DFT results

Li3Y2ScS3Te3 (P31m) by r2SCAN meta-GGA (remark: doubtful) → electron effective mass m* 1.29 mₑ
TiMoPtAl5 (Pmm2) by WC → mean density of states in a window of roughly ±0.2 eV centred on E_F 0.575 states/eV per atom